With B2GP-PLYP-D3(BJ)//ωB97X-D3(BJ), we obtain for the gas-phase dissociative electron attachment e⁻ + GeFCl → GeCl⁻ + F (remark: not checked against measurements) a thermochemical threshold energy at 0 K of 4.18 eV.

Calculations on gaseous IrCp(SMe2) (name: (cyclopentadienyl)(dimethyl sulfide)iridium) with ωB97M-V//ωB97X-D3(BJ) (remark: a ground state's spin is unsure) yield an electronic energy of the triplet relative to the singlet of 0.04 eV.

Calculations on the reaction Mo(PhEt)2 → Mo(PhEt)* + PhEt (Mo(PhEt)2 = bis(ethylbenzene)molybdenum) at a full inhibitor layer of acetic acid (bound by AcOH + NH2* → C2H3O2* + NH3; 4.3 per nm²), less one molecule per cell, on amorphous Si3N4 with 4.3 NH2 and 4.3 NH per nm² (1.16 nm² cell) with HSE06-D3(BJ)//r2SCAN+rVV10 (remark: not checked against measurements; from a constrained structure, not a true saddle; its edge-sharing tetrahedra may be unusually reactive; one patch of a glass that a learned potential made; the slab has a lower form; the true top may be higher) yield a transition-state energy (relative to the separated reactants) of 0.99 eV, an activation barrier (from the adsorbed state) of 2.10 eV and a shift of the transition-state energy by the inhibitor (inhibited less uninhibited surface, each at its best site) of 0.30 eV.

Calculations on EtCpH adsorbed on Si-terminated NiSi2(111) (EtCpH: 1-ethylcyclopentadiene) with rev-vdW-DF2 yield a zero-point energy change on adsorption of 0.04 eV, a net Bader charge on the adsorbate of -0.96 e, a work function change on adsorption (one adsorbate per 1.15 nm²) of -0.51 eV and a highest harmonic wavenumber of the adsorbate of 3093 cm-1.

Calculations on SiHBr2 adsorbed on Si-terminated ZrSi2(021) (axes c < a < b) with RPBE//rev-vdW-DF2 (remark: the same calculation in rev-vdW-DF2 missed its lab check) yield a formation energy (against HBr(g), SiH4(g) and H2(g)) of -1.82 eV.

Calculations on Mg substituting for one Nb atom at a depth of 1.2 Å in Si-terminated NbSi$_{2}$(10$\bar{1}$2) with RPBE on rescaled rev-vdW-DF2 geometries (remark: the same calculation in rev-vdW-DF2 missed its lab check on pure metals) yield a substitution energy (Mg taken from solid Mg, Nb returned to solid Nb) of 1.17 eV and a segregation energy (from the like site 4.1 Å deep, negative if this site is favored) of -1.71 eV.

With PBE0-D3(BJ), we obtain for the gas-phase reaction Si(NCO)4 + H2O → Si(NCO)3(OH) + HNCO (remark: not checked against measurements) a reaction enthalpy at 298 K of -11.9 kJ/mol and a reaction entropy at 298 K and 1 bar of 33 J/(mol K).

With RPBE, we obtain for the Mg-doped (10$\bar{1}$2)[1$\bar{2}$10] symmetric tilt GB in hcp Ru (one solute atom per 0.69 nm²) (remark: only its sign in r2SCAN was checked against measurements) a Rice-Wang change in the work of separation per solute atom (negative if embrittling) (solute at its most stable site on either fracture surface) of -1.49 eV.

Calculations on polar orthorhombic (Pca21) ZrO2 with Cd on 6.25% of the cation sites and compensating vacancies on 3.12% of the O sites (stress-free, one quasi-random Zr30Cd2O62 cell, uniform polarization reversal with oxygen crossing the cation planes, through Pbcm) with DFT (PBEsol) (remark: the same calculation in r2SCAN+rVV10 missed its lab check; real films switch at far lower fields) yield an intrinsic coercive field from the path's steepest slope (forward) of 15.7 MV/cm and an intrinsic coercive field from the path's steepest slope (backward) of 15.7 MV/cm.

With HSE06 hybrid DFT, we obtain for the C$_{O}$–C$_{O}$ pair in monoclinic gallium(III) oxide (in its lowest form at each charge) (remark: the supercell may bias an open shell's anisotropy; not checked against measurements) a change in formation energy at a hydrostatic volume change of -1.5% (charge -1, Fermi level at the valence band top) of 142 meV, a change in formation energy at a hydrostatic volume change of +1.5% (charge -1, Fermi level at the valence band top) of -139 meV, a change in formation energy at -2% biaxial strain in the (001) plane (charge -1, Fermi level at the valence band top) of 511 meV, a change in formation energy at +2% biaxial strain in the (001) plane (charge -1, Fermi level at the valence band top) of -588 meV, a change in formation energy at -1% strain under uniaxial stress along [100] (charge -1, Fermi level at the valence band top) of 99 meV and a change in formation energy at +1% strain under uniaxial stress along [100] (charge -1, Fermi level at the valence band top) of -92 meV.

With PBE0-D3(BJ), we obtain for the gas-phase reaction BiCl2(hmds) → BiCl2 + hmds (hmds: bis(trimethylsilyl)amido) (remark: not checked against measurements) a bond dissociation enthalpy at 298 K of 257.4 kJ/mol and a reaction entropy at 298 K and 1 bar of 217 J/(mol K).

With ωB97M-V/SMD//B3LYP-D4, we obtain for Ge-Ge bond cleavage in Ge(GeH$_{3}$)$_{2}$(OH)-GeH$_{3}$ (a cluster model of germanium) by HF$_{2}$⁻ in aqueous solution (3 further explicit waters, etchant at 1 mol/L, direct path with no adduct) (remark: this method missed its lab check) a Gibbs energy of the reactant complex relative to the separated reactants (25 °C) of 20.1 kJ/mol, a Gibbs energy of the first transition state relative to the separated reactants (Ge-F forms and Ge-Ge breaks, 25 °C) of 119.0 kJ/mol, a Gibbs energy of the intermediate relative to the separated reactants (with the bond broken and a new group on the center, 25 °C) of 113.7 kJ/mol, a Gibbs energy of the second transition state relative to the separated reactants (3 H transfers, 25 °C) of 135.3 kJ/mol and a Gibbs energy of the product complex relative to the separated reactants (25 °C) of 10.7 kJ/mol.

Calculations on atomic oxygen adsorbed as a layer on N/Ti-terminated TiN(100) (1.07 nm² cell) with rev-vdW-DF2 (remark: may be far too high, as forms that rebuild the surface were set aside) yield a work function (7.5 per nm²) of 8.42 eV and a mean Bader charge per adsorbate (7.5 per nm²) of -0.75 e.

Calculations on the reaction CH3* → CH2* + H* (decomposition of an adsorbed fragment; the group's H moves to a surface N atom that is three or more bonds from its site, and its C atom bonds to a surface Ga atom that is two bonds from its site) at two bonded surface atoms (Ga-CH3 and N-H) on otherwise clean GaN(10-10) (1.32 nm² cell) with r2SCAN+rVV10 (remark: not checked against measurements) yield a reaction energy of 0.16 eV.

With r2SCAN meta-GGA, we obtain for GaAs (F-43m) (in shear on (111) along [-1-12], other stresses relaxed) a distance between the Ga-As neighbours that the load stretches most (at 17.5% shear strain) of 2.501 Å, a distance between the Ga-As neighbours that the load stretches most (at 21% shear strain) of 2.526 Å, a distance between the Ga-As neighbours that the load stretches most (at 24.5% shear strain) of 2.557 Å, a distance between the Ga-As neighbours that the load stretches most (at 28% shear strain) of 2.597 Å, a distance between the Ga-As neighbours that the load stretches most (at 31.5% shear strain) of 2.646 Å and a distance between the Ga-As neighbours that the load stretches most (at 35% shear strain) of 2.699 Å.

With r2SCAN+rVV10, we obtain for the reaction Hf-O + H2O → Hf-OH + H-O of one molecule with one Hf-O bond in amorphous-phase Hf$_{2}$Si$_{2}$O$_{5}$N$_{2}$ (at one 2.21 Å bond picked for a low transition state, with the attacked Hf bonded to 6 O, and the leaving O to 3 Hf at angles of 99° and 137° to the bond) (remark: not checked against measurements; a learned potential made the glass; other bonds change too; the search is unsure in glasses with a metal) an energy of the molecule beside the bond before it reacts (relative to the free gas and the empty glass) of -1.84 eV.

Calculations on the band of the bend of OH bonded to Si (mixed with the Si-O stretch of OH bonded to Si; the lower in wavenumber of 2 such; one mode per cell) at the reacting site after the step Hf-O-H* + SiCl4 → Hf-O-SiCl3* + HCl (earlier: HfCl4 binds at O-H and loses Cl as HCl, then H2O replaces the grafted group's Cl with OH, releasing HCl (three times)) on hydroxylated α-cristobalite SiO$_{2}$(101) (single silanols, 4.9 OH/nm²) (1.6 nm² cell) with r2SCAN+rVV10 (remark: the product may have lower forms) yield a share of the named motion in the band of 51 %.

Calculations on HCl adsorbed on AlN(0001), with three F for every four top Al atoms (coverage 1.00 per nm², reacted: split into Cl (on Al) and H (on F), 1 Cl-H bond opened) with ωB97M-V//r2SCAN+rVV10 (remark: not checked against measurements; the slab has an unscreened polarization field; other products may be lower) yield a reactive adsorption energy from the gas (negative if exothermic) of -1.12 eV.

Calculations on HI adsorbed on bare Mo(110) (coverage 0.89 per nm², intact) with RPBE (remark: at best metastable, as a reacted form is lower in r2SCAN+rVV10) yield a shortest bond from adsorbate I to surface Mo of 2.86 Å.

Calculations on ZrO$_{2}$ (polar orthorhombic Pca2₁) doped with Al on 6.25% of the cation sublattice and charge-balanced by vacancies on 1.56% of O sites ((001) film at -1% biaxial strain, one quasi-random Zr30Al2O63 cell, uniform polarization reversal with oxygen crossing the cation planes, through Pbcm) with r2SCAN+rVV10 yield a volume per cation site (at the transition state) of 32.61 Å³ and a theoretical band gap (at the transition state) of 3.75 eV.

Calculations on an In atom (bonded to 4 O; to 6 O without the defect; 2.68 Å from the defect) at an O vacancy (charge +2; the missing O was bonded to 2 In and 1 Ga; nearest metals In at 2.2 Å, Ga at 2.7 Å, Zn at 2.7 Å, In at 2.7 Å and Zn at 3.0 Å) in amorphous In-Ga-Zn oxide (In:Ga:Zn = 2:1:1) with r2SCAN meta-GGA (remark: such values missed their lab check, which had only other elements; a learned potential made the glass) yield a quadrupole coupling C_Q of ¹¹⁵In of 265 MHz and a field-gradient asymmetry η of 0.70.

With r2SCAN+rVV10//rev-vdW-DF2, we obtain for the surface dissociation step CNC(CH3)NC* + * → CNC(CH2)NC* + H* on Co/Si-terminated CoSi(100) (remark: the same calculation in rev-vdW-DF2 missed its lab check; the slab's lower magnetic state isn't used) an activation barrier from the adsorbed reactant of 1.03 eV.

With DFT-LDA, we obtain for 3L H-MoTe$_{2}$ (AbA CaC AbA) (sites lettered from the bottom, anions in capitals, doped by two symmetric gates, carriers at 300 K, atoms held fixed) (remark: not checked against measurements) a share of the carriers on layer 1 from the bottom with 3×10¹³ holes per cm² of 0.31, a share of the carriers on layer 2 from the bottom with 3×10¹³ holes per cm² of 0.37, a share of the carriers on layer 3 from the bottom with 3×10¹³ holes per cm² of 0.31, a share of the carriers on layer 1 from the bottom with 1×10¹³ holes per cm² of 0.29, a share of the carriers on layer 2 from the bottom with 1×10¹³ holes per cm² of 0.42 and a share of the carriers on layer 3 from the bottom with 1×10¹³ holes per cm² of 0.29.

With ωB97M-V/SMD//B3LYP-D4, we obtain for aqueous Si–N cleavage of the Si(NHSiH$_{3}$)(NH$_{2}$)$_{2}$-NH$_{2}$ cluster model of SiN_x with water as the reactant and H$_{3}$PO$_{4}$ as the promoter (3 further explicit waters, etchant at 1 mol/L, associative path) (remark: this method missed its lab check) an electronic energy of the reactant complex relative to the separated reactants of -80.6 kJ/mol, an electronic energy of the first transition state relative to the separated reactants (Si-O forms) of -63.9 kJ/mol, an electronic energy of the first intermediate relative to the separated reactants (adduct) of -97.3 kJ/mol, an electronic energy of the second transition state relative to the separated reactants (2 H transfers) of -79.9 kJ/mol, an electronic energy of the second intermediate relative to the separated reactants (adduct) of -149.5 kJ/mol and an electronic energy of the third transition state relative to the separated reactants (Si-N breaks) of -108.9 kJ/mol.